First-principles data

* ordered Ge0.25Si0.75O2 in P2/m, no. 10, neutral Si monovacancy (site 1 of 2), 48-atom host supercell, chemical potentials taken from the elemental phases: PW91 (remark: doubtful: it includes the strain energy of another functional's geometry) defect formation energy 13.5 eV
* ordered Cd0.5Zn0.5Te in R3m, no. 160: DFT-PBE lattice constant a 4.518 Å, lattice constant c 22.25 Å
* WTi2Si3Ge3 in C2, no. 5: DFT-r2SCAN density of states within about 0.4 eV of the Fermi level 0.297 states/eV per atom, energy of mixing from Ti2WGe6 and Ti2WSi6 in the C222 structure 27.41 meV/atom
* GaIn2AlTe4 in I222, no. 23: HSE03 (remark: doubtful: it includes the strain energy of another functional's geometry) energy of mixing from In3GaTe4 and Al3GaTe4 in the I-42m structure 69.52 meV/atom
* ordered Ta0.5Nb0.5C, film with its surfaces parallel to the (110) planes, film thickness ~11 Å, {100}-oriented with respect to the parent cubic axes, Hf in place of the outermost Nb: PW91 (remark: doubtful) density of states within about 0.2 eV of the Fermi level 0.337 states/eV per atom
* MnP-type VAs, (001) facet, thickness t = 9.4 Å: DFT-PBE surface energy 1.7 J/m2
* C15 Mo2Zr: DFT-r2SCAN density of states within about 0.4 eV of the Fermi level 0.560 states/eV per atom
* Zn3MgSi4N8 in R-3m, no. 166: DFT-PBE volume 9 Å³/atom
* defect chalcopyrite Ga2ZnSe4: DFT-PBE energy of formation -0.6 eV/atom
* NbHfS4 in P2/m, no. 10, vanadium at the Nb position, 1 of 4 replaced: SevenNet-0 (machine-learned potential) (remark: doubtful: it includes the strain energy of another functional's geometry) substitution energy 0.3 eV
* AlMoB MAB phase, neutral B monovacancy, 30 atoms per supercell: DFT-PBEsol density of states within about 0.4 eV of the Fermi level 0.233 states/eV per atom
* NbWS2Se2 in Cm, sheet, 3 layers: r2SCAN+D3(BJ) cleavage energy 0.6 J/m2